Calculated properties

Compound, Theory, Remark, Highest-frequency Γ mode without LO–TO splitting [cm⁻¹]
β-PdCu, PET-OMat-S (machine-learned potential), without LO-TO splitting, 209